At the r²SCAN level, SnPbI4 (P2/m) shows a harmonic average of the effective mass of holes over crystal directions of 0.812 mₑ.
According to rSCAN, Al3 In1 P4 (P3m1) (+3% (11-20) biaxial strain) has a harmonic average of the effective mass of holes over crystal directions of 0.363 mₑ.
At the GGA-PBEsol level, scheelite SrWO4 (I41/a) (at 5 GPa) (remark: doubtful) shows a harmonic average of the effective mass of holes over crystal directions of 2.278 mₑ.
At the BLYP level, O6 Pb1 Sr1 Zr2 (P4/mmm) (lattice fixed to that of BaSrZr2O6) (remark: doubtful) shows a harmonic average of the effective mass of holes over crystal directions of 1.663 mₑ.